Simulation summary

Calculations on the reaction Si-N + H2S → Si-SH + H-N of one molecule with one Si-N bond in Si3N4 in non-crystalline form (attack on the Si of an SiN4 unit at one 1.82 Å bond chosen for a low saddle point, leaving N shared by 3 Si at 90° and 134° to that bond) with rev-vdW-DF2 on r2SCAN+rVV10 geometries (remark: barely checked against measurements; a learned potential made the glass; other bonds change too; probably about 0.2 eV too low, to judge by coupled cluster on molecules; the highest of 2 saddles; the molecule is no longer intact at the start) yield an E_act with respect to the molecule's most favorable state next to the bond of 0.43 eV.
Calculations on the reaction aniline → C6H6N* + H* (by C-H scission) on Ru(0001) with 1 ML of H in fcc hollow sites (in-plane cell area 1.01 nm², pressure of the gas 10 Pa) with transition-state theory on r2SCAN+rVV10 (remark: this method missed its lab check on sticking probabilities; with estimated vibrations) yield a log10 of the attempt frequency for reaction from the adsorbed state in s⁻¹ at 250 °C of 12.6 and a log10 of the rate constant from the adsorbed state in s⁻¹ at 250 °C of -7.4.